Simulation summary

According to TASK, a Sb_Mn center in scandium manganese fluoride (ScMnF5) in #15 (1/4 substitution) has a net spin magnetic moment per cell of 16 μ_B and a highest spin magnetic moment among all atomic sites of 4.708 μ_B.
According to HSE06 hybrid DFT, a neutral Cr_Zr center (site 1 of 4) in zirconium chromium nitride (Zr7CrN8) in #166 (supercell of 48 atoms) has a net spin magnetic moment per cell of 9.202 μ_B and a highest spin magnetic moment among all atomic sites of 2.558 μ_B.
At the mBEEF level, a Re_Mg center in magnesium carbide (MgC2) in #136 (1/16 substitution) shows a net spin magnetic moment per cell of 0.999 μ_B and a highest spin magnetic moment among all atomic sites of 0.764 μ_B.
At the r2SCAN+D3(BJ)-ATM level, a neutral Al vacancy (next to 4 Sb) in Al5PSb4 in I-4 (40-atom cell) (remark: doubtful: the moment doesn't fit the electron count, so bands are partly filled on this k-mesh) shows a net spin magnetic moment per cell of 0.750 μ_B and a highest spin magnetic moment among all atomic sites of 0.070 μ_B.
At the DFT (PBEsol) level, a Hg_Tl center (next to 2 At and 4 Br) in Tl4Br3At in #65 (1/16 substitution) (remark: doubtful) shows a net spin magnetic moment per cell of 0.333 μ_B and a highest spin magnetic moment among all atomic sites of 0.115 μ_B.
At the r2SCAN+rVV10 level, a neutral V_Ca center (site 2 of 2) in calcium manganese tin selenide (Ca2MnSnSe4) in #10 (supercell of 32 atoms) (remark: doubtful: the moment doesn't fit the electron count, so bands are partly filled on this k-mesh) shows a net spin magnetic moment per cell of 18.25 μ_B and a highest spin magnetic moment among all atomic sites of 4.619 μ_B.
According to r2SCAN meta-GGA, an Al_Zn center (site 1 of 5) in HgZn5S3Te3 in #156 (1/15 substitution) (remark: doubtful) has a net spin magnetic moment per cell of 0.396 μ_B and a highest spin magnetic moment among all atomic sites of 0.039 μ_B.
At the r2SCAN meta-GGA level, a S_Se center (5-fold site) in La4MnOSe6 in #186 (1/12 substitution) shows a net spin magnetic moment per cell of 10 μ_B and a highest spin magnetic moment among all atomic sites of 4.392 μ_B.
At the r2SCAN+D3(BJ) level, a neutral Se_In center in a sheet of InSbSSe2 (supercell of 35 atoms) shows a net spin magnetic moment per cell of 1 μ_B and a highest spin magnetic moment among all atomic sites of 0.221 μ_B.
At the HISS level, a neutral V_In center (site 2 of 4) in In4Ga3P6As in #8 (supercell of 42 atoms) (remark: doubtful) shows a net spin magnetic moment per cell of 0.500 μ_B and a highest spin magnetic moment among all atomic sites of 0.444 μ_B.
At the ωB97X level, a Pt_Ge center in GeBi2Te4 in #166 (1/4 substitution) shows a net spin magnetic moment per cell of 1.997 μ_B and a highest spin magnetic moment among all atomic sites of 0.854 μ_B.
According to r2SCAN meta-GGA, La substituting for Ba in BaSF in C2/m (1 in 8) has a net spin magnetic moment per cell of 1 μ_B and a highest spin magnetic moment among all atomic sites of 0.423 μ_B.
According to N12, a Sb_Ni center in NiC4N6 in #136 (1/4 substitution) has a net spin magnetic moment per cell of 5 μ_B and a highest spin magnetic moment among all atomic sites of 1.454 μ_B.
According to DFT (PBEsol), In substituting for Si (site 5 of 7) in 21R-SiC in R3m (14.3% In) (remark: doubtful) has a net spin magnetic moment per cell of 0.210 μ_B and a highest spin magnetic moment among all atomic sites of 0.126 μ_B.
According to r2SCAN meta-GGA, a Sc_Sr center (site 2 of 2) in sodium strontium thallium chloride (NaSr2TlCl6) in #146 (1/8 substitution) has a net spin magnetic moment per cell of 1 μ_B and a highest spin magnetic moment among all atomic sites of 0.721 μ_B.
According to DFT-LDA, a neutral P_Ga center (site 1 of 4) in ordered Ga0.5Al0.5P in #5 (supercell of 32 atoms) (remark: doubtful) has a net spin magnetic moment per cell of 0.172 μ_B and a highest spin magnetic moment among all atomic sites of 0.020 μ_B.